Simulation summary

Calculations on the reaction Ni(dmap)2* → Ni(CH3N(CH3)CHCH(CH3)O)(dmap)* + H* on Si-terminated NiSi2(111) (dmap: 1-dimethylamino-2-propoxide) with RPBE//rev-vdW-DF2 yield an E_TS − E_IS, with the adsorbed reactant as initial state of 2.16 eV and an E_TS relative to the gas-phase reactant of 2.22 eV.
Calculations on cyclo[CH2CH2CH2CH2CH2]* → cyclo[CH2CH2CH2CH2CH]* + H* on Ru(10-11) with optB88-vdW//rev-vdW-DF2 (remark: the same calculation in rev-vdW-DF2 missed its lab check) yield an E_TS − E_IS, with the adsorbed reactant as initial state of 0.61 eV and an E_TS relative to the gas-phase reactant of -0.14 eV.
With optB88-vdW//rev-vdW-DF2, we obtain for the elementary step CH3CH2CH2* + * → CH3CH2CH* + H* on Mo3Si(110) with Si termination (remark: the same calculation in rev-vdW-DF2 missed its lab check) an E_TS − E_IS, with the adsorbed reactant as initial state of 0.96 eV.
With RPBE//rev-vdW-DF2, we obtain for the reaction MoH2(Cp)* → MoH(Cp)* + H* on Mo(321) (remark: the barrier may be far too high, as the path may not begin at the reactant's lowest pose; the top lies below the separated reactants or products) an E_TS − E_IS, with the adsorbed reactant as initial state of -0.15 eV.
With RPBE//rev-vdW-DF2, we obtain for the elementary step Al(N(CH3)2)F2* → F* + Al(N(CH3)2)F* on the Al termination of Al3Ti(110) an E_TS − E_IS, with the adsorbed reactant as initial state of 0.58 eV and an E_TS relative to the gas-phase reactant of -0.95 eV.
Calculations on Ta(NH)Cl4_ads → Ta(HCl)NCl3_ads on TaN(10-11) (ε phase, N surface termination) with rev-vdW-DF2 (remark: this method missed its lab check; a bond is so stretched that an adsorbate may be little more than its pieces; the barrier may be too low, as DFT didn't follow the whole path; the barrier may be far too high, as the path may not begin at the reactant's lowest pose) yield an E_TS − E_IS, with the adsorbed reactant as initial state of 2.65 eV.
Calculations on the reaction SiF* → F* + Si* on Si-terminated TaSi2(10-12) with optB88-vdW//rev-vdW-DF2 (remark: the same calculation in rev-vdW-DF2 missed its lab check; the surface itself rearranges; the barrier may be too low, as DFT didn't follow the whole path; a much lower path may exist) yield an E_TS − E_IS, with the adsorbed reactant as initial state of 1.12 eV.
With optB88-vdW//rev-vdW-DF2, we obtain for CH3O(ads) → HCHO(ads) + H(ads) on TiN(100) with mixed N/Ti termination (remark: the same calculation in rev-vdW-DF2 missed its lab check) an E_TS − E_IS, with the adsorbed reactant as initial state of 1.77 eV.
With rev-vdW-DF2, we obtain for the reaction Rh(EtCp)(chd)* → Rh(EtCp)* + chd* on Rh(211) (chd: 1,3-cyclohexadiene) (remark: this method missed its lab check; DFT didn't follow the whole path) an E_TS − E_IS, with the adsorbed reactant as initial state of 0.13 eV and an E_TS relative to the gas-phase reactant of -3.49 eV.
With r²SCAN+rVV10//rev-vdW-DF2, we obtain for the reaction IrO(cod)* → IrO* + cod* on Ir(211) (cod: 1,5-cyclooctadiene) (remark: the same calculation in rev-vdW-DF2 missed its lab check) an E_TS − E_IS, with the adsorbed reactant as initial state of 1.00 eV.
Calculations on the elementary step SiH3Br* + * → SiH2Br* + H* on NbSi2(10-12) with Si termination with rev-vdW-DF2 (remark: this method missed its lab check; it probably has a faster way to split; the top lies below the separated reactants or products) yield an E_TS − E_IS, with the adsorbed reactant as initial state of -0.05 eV and an E_TS relative to the gas-phase reactant of -1.06 eV.
Calculations on Al(CH3)2Cl2* → Al(CH3)Cl2* + CH3* on Al/Sc-terminated Al3Sc(111) with optB88-vdW//rev-vdW-DF2 (remark: the same calculation in rev-vdW-DF2 missed its lab check; a lower path, on which other bonds change too, may exist; only an estimate, as no saddle converged) yield an E_TS − E_IS, with the adsorbed reactant as initial state of 0.97 eV.
With r²SCAN+rVV10//rev-vdW-DF2, we obtain for the surface step SiCl3F(ads) → SiCl3(ads) + F(ads) on CsCl-structured RuSi(110) with mixed Ru/Si termination (remark: the same calculation in rev-vdW-DF2 missed its lab check; the path may rise further; only an estimate, as no saddle converged) an E_TS − E_IS, with the adsorbed reactant as initial state of 0.85 eV and an E_TS relative to the gas-phase reactant of 0.37 eV.
With optB88-vdW//rev-vdW-DF2, we obtain for AlHCl2* → AlHCl* + Cl* on W(110) (remark: the same calculation in rev-vdW-DF2 missed its lab check) an E_TS − E_IS, with the adsorbed reactant as initial state of 0.02 eV and an E_TS relative to the gas-phase reactant of -2.85 eV.
Calculations on Co(CO)(NO)* dissociation into Co(CO)* and NO* on Co(0001) with RPBE//rev-vdW-DF2 (remark: a ligand is bound by another atom than usual) yield an E_TS − E_IS, with the adsorbed reactant as initial state of 0.21 eV.
Calculations on the reaction cyclo[CH(SiH3)CHCHCHCH]* → (Cp)* + SiH3* on Co/Si-terminated CoSi(100) with optB88-vdW//rev-vdW-DF2 (remark: the same calculation in rev-vdW-DF2 missed its lab check; it probably has a faster way to split) yield an E_TS − E_IS, with the adsorbed reactant as initial state of 0.73 eV and an E_TS relative to the gas-phase reactant of -1.28 eV.